First-principles data

Task: estimate the LDA result for the V_Cu (q = 0) defect in tetragonal Cu4La4O4SSe3 [P4mm] (32-atom cell, from the pure elements) (remark: doubtful: it includes the strain energy of another functional's geometry).
Answer: formation enthalpy 0.26 eV

Task: estimate the PBEsol result for orthorhombic Cu4GeSe8SnZn2 [Amm2].
Answer: average volume per atom 22.1 Å^3/atom

Q: What does DD-RSH-CAM give for the Ni_N defect in pyrite-type N2Si (1 in 32) (remark: doubtful)?
A: The calculated maximum gap around the Fermi energy is 3.835 eV.

Task: estimate the PBEsol result for the (110) face of cubic Br6Rb2Re [Fm-3m] (11.1 Å film) (remark: not the ground state).
Answer: VBM depth below vacuum 5.46 eV

Q: What does PBEsol give for a (010) film of WIrRh (about 9 Å thick (on the ordered crystal's own axes), with Co for the outermost Ir)?
A: The mean distance to the closest neighbouring atom is 2.552 Å, the vertical distance between the top and bottom atoms is 6.431 Å and the shortest interatomic distance between a substituted site and the remainder of the film is 2.518 Å.

Q: What does OFR2 give for cubic Cl6K2NaU [Fm-3m]?
A: The average electron effective mass is 0.47 m_0.

Q: What does optPBE-vdW give for the (100) face of tetragonal BaPt4Si4 [I4/m] (4.2 Å film)?
A: The workfunction is 4.66 eV.

Task: estimate the PBEsol result for the (100) face of orthorhombic AsRu5Ta2 [Pbam] (10.8 Å film).
Answer: workfunction 4.30 eV